According to r²SCAN+rVV10, C₁₅H₁₂Cl₄N₄S₄ [C2/c] has an electrons per atom (filled shells, C 2p) of 2.8, a band centre from the valence band top (filled shells, C 2p) of -4.58 eV, an electrons per atom (filled shells, H 1s) of 0.7, a band centre from the valence band top (filled shells, H 1s) of -5.48 eV, an electrons per atom (filled shells, N 2p) of 3.6 and a band centre from the valence band top (filled shells, N 2p) of -4.26 eV.
At the DFT (r2SCAN) level, intermetallic La₂Ag₃Zn₄In [P-4m2] shows an electrons per atom (filled shells, Zn 3d) of 10, a band centre from the Fermi level (filled shells, Zn 3d) of -7.39 eV, an electrons per atom (filled shells, In 5s) of 1.4, a band centre from the Fermi level (filled shells, In 5s) of -5.66 eV, an electrons per atom (filled shells, In 5p) of 2.9 and a band centre from the Fermi level (filled shells, In 5p) of -2.44 eV.
According to r²SCAN+rVV10, Ba₂LuInS₅ (barium lutetium indium sulfide) [Cmc2₁] has an electrons per atom (filled shells, Ba 5p) of 6.0, a band centre from the valence band top (filled shells, Ba 5p) of -11.65 eV, an electrons per atom (filled shells, Lu 5d) of 1.9, an electrons per atom (filled shells, Lu 4f) of 14, a band centre from the valence band top (filled shells, Lu 4f) of -3.62 eV and an electrons per atom (filled shells, In 5s) of 0.9.
According to r²SCAN+U+rVV10, FeGe2F6 [C2/c] has an electrons per atom (filled shells, Fe 3d) of 6.1, a band centre from the valence band top (filled shells, Fe 3d) of -3.40 eV, an electrons per atom (filled shells, Ge 4s) of 1.6, a band centre from the valence band top (filled shells, Ge 4s) of -5.68 eV, an electrons per atom (filled shells, Ge 4p) of 1.1 and a band centre from the valence band top (filled shells, Ge 4p) of -5.26 eV.
According to DFT (r2SCAN), Ba₂ZnGe₃ (barium zinc germanide) [Fmmm] has an electrons per atom (filled shells, Ge 4p) of 3.5 and a band centre from the Fermi level (filled shells, Ge 4p) of -2.79 eV.
At the DFT (r2SCAN) level, intermetallic Yb₃Sn₅ [Cmcm] shows an electrons per atom (filled shells, Yb 5d) of 2.0, a band centre from the Fermi level (filled shells, Yb 5d) of -3.48 eV, an electrons per atom (filled shells, Yb 4f) of 13.8, a band centre from the Fermi level (filled shells, Yb 4f) of -0.41 eV, an electrons per atom (filled shells, Sn 5s) of 1.3 and a band centre from the Fermi level (filled shells, Sn 5s) of -7.36 eV.
At the r²SCAN+rVV10 level, C₁₄H₁₂F₂N₄S₂ [P-1] shows an electrons per atom (filled shells, S 3p) of 3.9, a band centre from the valence band top (filled shells, S 3p) of -3.16 eV, an electrons per atom (filled shells, F 2p) of 5.2 and a band centre from the valence band top (filled shells, F 2p) of -6.63 eV.
According to DFT (r2SCAN), Sr₅Mo₂N₇ (strontium molybdenum nitride) [P-1] has an electrons per atom (filled shells, Mo 4d) of 4.0, a band centre from the valence band top (filled shells, Mo 4d) of -4.17 eV, an electrons per atom (filled shells, N 2p) of 4.4 and a band centre from the valence band top (filled shells, N 2p) of -2.87 eV.